First-principles data

Sr4Bi2O (I4mm, tetragonal)
functional: r²SCAN
bulk elastic modulus: 38 GPa

B2 HfCo
functional: r²SCAN
bulk elastic modulus: 151 GPa